DFT results

| compound | symmetry | case | functional | result |
|---|---|---|---|---|
| ScAl3N4 | Pm-3m | neutral N vacancy (next to 6 Al), 32-atom cell, from the pure elements | r2SCAN | E_f 6.3 eV |
| Ti3Se4Te2 | P-3m1 | arsenic incorporated on the tellurium sublattice, 1 of 8 replaced | PBE+D3(BJ) | lattice parameter a 3.526 angstrom; c 18.15 angstrom; ⟨d⟩ from the doped site to its 3 NNs 2.528 angstrom; relative change in volume per atom -1.142 % |